Calculated properties

Task: estimate the SCAN+rVV10 result for Ba2BiSbO6 (R-3).
Answer: formation energy from the elements -2.31 eV/atom

Q: What does PBEsol give for rhombohedral AuFeF6 (R-3) (ε_biax = -1.6% in the (10-10) plane)?
A: The magnetization M is 0.38 Bohr magnetons per atom.

Q: What does HSE12s give for monoclinic Pb3Se2Te (P2_1/m)?
A: The calculated lowest direct bandgap is 0.861 eV.

Task: estimate the rSCAN result for trigonal AlAsSiSe (P3m1).
Answer: hole effective mass (harmonic mean over directions) 0.430 m_0

Task: estimate the HSE06 result for monoclinic Ag2LuYSr2Se6 (Cm).
Answer: calculated bandgap 1.48 eV

Q: What does vdW-DF give for rhombohedral PbIn2SrCl6 (R3)?
A: The formation energy from the elements is -1.81 eV/atom.

Task: estimate the PET-OMAD-S (machine-learned potential) result for cubic AgPtMo6 (Pm-3).
Answer: G_VRH 90.87 GPa, Hill-averaged Young's modulus 243.6 GPa, elastic stiffness c11 449.0 GPa, elastic stiffness c12 156.3 GPa, elastic stiffness c44 65.40 GPa and Poisson's ratio (Hill) 0.340

Q: What does r2SCAN give for Lu3Zr2N4 (P-3m1)?
A: The D_calc is 9.851 g/cm3, the mean nearest-neighbour distance is 2.314 Å, the a-axis length is 3.300 Å, the c lattice constant is 13.64 Å and the Lu-site bond distance averaged over the first neighbor shell is 2.340 Å.